PBEsol+D3 predicts that zinc gallium sulfide (ZnGa2S4) (space group I-42m) (remark: doubtful: it includes the strain energy of another functional's geometry) has an E_f of -0.95 eV/atom.

LDA gives FePd (space group R-3m) (-3% biaxial strain in the (0001) plane) a calculated bandgap of 0.00 eV.

MACE-MPA-0 (machine-learned potential) predicts that Cs6AuCuO2 (space group P-6m2) (+1% biaxial strain in the (0001) plane) has a strain energy of 0.622 meV/atom and a mean biaxial stress (tension positive) of 0.244 GPa.

PBEsol predicts that SiGe (space group P3m1) has a calculated min. direct gap of 0.629 eV.

PBE gives the Fe-Ru-Zn-Pb compound FeRu3Zn2Pb2 (space group I4mm) (in the unit cell of FeRu3Zn2Ge2) an avg. NN distance rNN of 2.549 Å and a ⟨d⟩ from the Pb site to its 8 NNs of 2.703 Å.

r²SCAN predicts that strontium zirconium oxide (SrZrO3) (space group P4/mbm) has a polycrystalline shear modulus in the Voigt-Reuss-Hill approximation of 98.27 GPa, a polycrystalline Young's modulus (Hill) of 244.2 GPa, an energy relative to the Pnma phase of 16.49 meV/atom, a VRH Poisson's ratio of 0.243 and a longitudinal wave speed cL in a polycrystal of 7.331 km s⁻¹. As measured, SrZrO3 (Pnma) has a Poisson's ratio of 0.25. As measured, SrZrO3 (perovskite, Pnma) has a Young's modulus of 169.5 GPa (ceramic, pressureless sintered, nanoindentation).

LDA gives ScBi2SbTe6 (space group R3m) (-1.2% (0001) biaxial strain) a me* of 0.72 mₑ.

PBE gives CoNi3Si8 (space group Pmmm) (+1% biaxial strain in the (001) plane) an a of 3.867 Å, a unit-cell parameter b of 5.455 Å, a lattice constant c of 7.598 Å, a mass density of 4.763 g cm⁻³, an avg. NN distance rNN of 2.333 Å and a shortest bond length from Si to its first coordination sphere of 2.317 Å.

PBEsol gives SrSnSb (space group R3) a mass density of 5.270 g cm⁻³, an avg. NN distance rNN of 3.028 Å, an a of 10.88 Å, a lattice constant c of 12.09 Å and a ⟨d⟩ from the Sn site to its 3 NNs of 2.886 Å.

PBE0@PBE predicts that ordered Hf0.5Zr0.5O2 (space group P-4m2) (+1% (001) biaxial strain) has a calculated min. direct gap of 6.931 eV.

PBE predicts that SrCu2B2O6 (space group I4/mcm) (+2% (100) biaxial strain) (remark: not the ground state; doubtful) has a largest atomic spin magnetic moment of 0.605 μ_B, a strain energy of -2.587 meV/atom and a mean biaxial stress (tension positive) of 2.806 GPa.

MACE-MPA-0 (machine-learned potential) predicts that the Au-Ag-In compound AuAgIn (space group P63/mmc) has a cell volume per atom of 19.7 A^3/atom.